DFT results

Task: estimate the PET-OMat-S (machine-learned potential) result for the vanadium cobalt selenide VCo₃Se₄ (space group P4̄3m, #215).
Answer: VRH shear modulus G 6.64 GPa, isotropic Young's modulus in the Voigt–Reuss–Hill (VRH) scheme 18.68 GPa, elastic stiffness constant C11 52.78 GPa, elastic stiffness constant C12 23.82 GPa, elastic stiffness constant C44 3.70 GPa and Poisson's ratio νH in the Hill approximation 0.407

Q: What does HSE12 give for Nb5Te4 (space group I4/m)?
A: The density of states within about 0.4 eV of the Fermi energy is 0.389 states/eV per atom.

Q: What does r2SCAN+rVV10 give for a (010) slab of sodium copper chromium telluride Na₂Cu₂CrTe₄ (space group C2/m, #12) (7.9 Å slab)?
A: The work function Φ is 4.44 eV.

Q: What does PET-OMat-S (machine-learned potential) give for a neutral vacant Au site in Pt-Pd-Au compound PtPd₉Au₂ (space group P4/mmm, #123) (24-atom supercell, referenced to the pure elements)?
A: The formation energy E_f is 1.49 eV.

Task: estimate the mBEEF result for a (010) slab of Mg-La-Pt-Cu compound Mg₄La₂PtCu (space group Amm2, #38) (10.8 Å slab).
Answer: calculated energy band gap 0.00 eV

Q: What does GGA-PBEsol give for Ni substituting for Al (13-fold site) in Ti6Ir7Al16 (space group Fm-3m) (1 in 16)?
A: The density of states within about 0.4 eV of the Fermi energy is 0.612 states/eV per atom.

Task: estimate the GGA-PBEsol result for a (110) slab of Fe-Pt-Ni compound Fe₂Pt₃Ni (space group P4/mmm, #123) (7.6 Å slab).
Answer: surface energy γ 2.52 J/m2

Q: What does vdW-DF3-opt2 give for a (112̄0) slab of Al₄GaAsSb₄ (space group R3m, #160) (8.6 Å slab)?
A: The electron affinity (EA) is 4.23 eV.

Q: What does r2SCAN+rVV10 give for substitutional Sb on the Ge site (site 2 of 3) in Ge₅Te₆ (space group C2/m, #12) (on 1 of 15 sublattice sites)?
A: The lattice parameter a is 7.062 Å, the b-axis length is 4.080 Å, the unit-cell edge length c is 21.20 Å, the average distance from the dopant site to its 6 nearest neighbors is 3.015 Å and the atomic volume change ΔΩ/Ω0 is 1.777 %.

Q: What does r²SCAN give for a (001) slab of niobium copper telluride NbCuTe₂ (space group P2₁/m, #11) (13.8 Å slab)?
A: The average nearest-neighbor distance is 2.585 Å, the extent of the slab's atomic coordinates along the surface normal is 12.01 Å and the minimum nearest-neighbour distance is 2.498 Å.

Q: What does GGA-PBEsol give for a neutral vacant Cd site (site 2 of 5) in ZnCd₅STe₅ (space group Pmm2, #25) (cell size N_atoms = 24)?
A: The calculated widest gap in the density of states around EF is 0.654 eV and the calculated highest occupied to lowest unoccupied eigenvalue gap is 0.000 eV.

Task: estimate the r²SCAN result for Mg3Al13 (space group Amm2) (remark: doubtful: the k-mesh, or the interpolation on it, may be too coarse).
Answer: density of states within about 0.4 eV of the Fermi energy 0.307 states/eV per atom